{"formula": "LaPtNiSi₂(100) slab", "sg": "I4mm", "case": "8.3 Å thick film", "xc": "PBEsol", "workfunction [eV]": 4.2}
{"formula": "Au", "sg": "I4/mmm", "case": "(100) surface, 11.9 Å film", "xc": "LDA", "electronic density of states near the Fermi level (within about 0.2 eV) [states/eV per atom]": 0.311}
{"formula": "AuBiTe₄", "sg": "P2/m", "xc": "PBEsol", "formation energy [eV per atom]": -0.1}
{"formula": "BAlP₂", "sg": "P4̄m2", "case": "Zn_Al center, 1/8 substitution", "xc": "PBEsol+D3(BJ)", "remark": "doubtful: it includes the strain energy of another functional's geometry", "substitution energy [eV]": 0.7}
{"formula": "BN (boron nitride)", "sg": "P6̄m2", "case": "atomically thin sheet, 3L", "xc": "r²SCAN+rVV10", "mean distance to the closest neighbouring atom [Å]": 1.444, "geometric thickness (center to center of the outermost atoms) [Å]": 6.549, "mean spacing of neighbouring layers [Å]": 3.274}
{"formula": "HfZrC2", "sg": "R-3m", "case": "(11-20) surface, 6.6 Å film", "xc": "PBE", "workfunction [eV]": 3.2}
{"formula": "W₂Mo(001) slab", "sg": "I4/mmm", "case": "14.2 Å thick film", "xc": "BLYP", "workfunction [eV]": 3.2}
{"formula": "AlBAs₂", "case": "film, in (112̄0) orientation,, film thickness ~9 Å, {110}-oriented with respect to the parent cubic axes", "xc": "WC", "electron affinity χ [eV]": 4.5}